Compound, Symmetry, System, Method, D(E) averaged from about 0.4 eV below to about 0.4 eV above E_F [states/eV per atom]
Co-Ni-Cu-Al compound Co2NiCuAl4, Pmm2, "Rh on the Co site (site 1 of 2), 1 in 8", PBEsol, 0.408
TaMo3Se7Te, Cm, -, r2SCAN+rVV10, 0.345
Y-Ti-Nb-Ir compound YTiNbIr2, I-4m2, "Pt on the Ir site, 1 in 10", r2SCAN, 0.637
Zr-Pt-Ga compound Zr4PtGa, P4/mcc, -, PBEsol, 1.211
Y2IrNi3Ga4, P-4m2, "neutral Ga vacancy (site 3 of 3), 30-atom cell", PBEsol, 0.634
LaB2C, R-3m, "Y substituting for La (3-fold site), 1 in 6", HSE06, 0.214
molybdenum nickel boride MoNiB2, Pnma, "neutral vacant Ni site, 32-atom cell", r2SCAN+rVV10, 0.282
calcium platinum boride CaPt3B, Pm, -, PBEsol, 0.343